{"formula": "BaSrCuAs₂", "sg": "Cmc2₁, No. 36", "case": "+3% shear strain between [001] and [010]", "xc": "DFT (r2SCAN)", "remark": "doubtful: it relaxed to a cell whose proportions differ from the given one's by over 8%; without LO-TO splitting", "ω_max(Γ) [cm⁻¹]": 225}
{"formula": "ScCo₂B₂", "sg": "Fddd, No. 70", "xc": "DFT-PBEsol", "remark": "doubtful: it relaxed to a cell whose proportions differ from the given one's by over 8%; without LO-TO splitting", "ω_max(Γ) [cm⁻¹]": 787}
{"formula": "Ba₃Sr₃As₂PBr₃", "sg": "Cm, No. 8", "case": "+1.2% biaxial strain in the (010) plane", "xc": "DFT-PBEsol", "remark": "without LO-TO splitting", "ω_max(Γ) [cm⁻¹]": 213}
{"formula": "ZrOHI", "sg": "R-3m", "xc": "HSE06+D3(BJ)", "remark": "without LO-TO splitting", "ω_max(Γ) [cm⁻¹]": 1326}